{"formula": "HfSn2S4Se2", "sg": "P-3m1", "xc": "optB86b-vdW", "formation energy [eV per atom]": -0.87}
{"formula": "Cu3ScAl2O6", "sg": "C2/m", "xc": "DFT (r2SCAN)", "formation energy [eV per atom]": -2.40}
{"formula": "LaNbO4", "sg": "I41/a", "xc": "hybrid DFT (HSE06)", "formation energy [eV per atom]": -3.34}
{"formula": "PbHfSe3", "sg": "P-1", "xc": "r2SCAN+rVV10+SOC", "formation energy [eV per atom]": -1.01}
{"formula": "BaPdO3", "sg": "P63/mmc", "xc": "DFT-LDA", "formation energy [eV per atom]": -1.76}
{"formula": "HfPt5", "sg": "Cmmm", "xc": "DFT (r2SCAN)", "formation energy [eV per atom]": -0.79}
{"formula": "SrYIn4", "sg": "I-4m2", "xc": "hybrid DFT (HSE06)", "formation energy [eV per atom]": -0.38}
{"formula": "LaAgGa6", "sg": "P4/mmm", "xc": "SOGGA11", "formation energy [eV per atom]": -0.37}
{"formula": "Rh2B", "sg": "Pnnm", "xc": "PET-OMat-S (machine-learned potential)", "formation energy [eV per atom]": -0.27}
{"formula": "TiSnTe4", "sg": "P3m1", "xc": "DFT-LDA", "formation energy [eV per atom]": -0.36}
{"formula": "InB4PSb4", "sg": "I-4", "xc": "optB86b-vdW", "remark": "doubtful: it includes the strain energy of another functional's geometry", "formation energy [eV per atom]": 0.34}
{"formula": "CdZnSSe", "sg": "Cm", "xc": "PET-OMat-S (machine-learned potential)", "formation energy [eV per atom]": -0.67}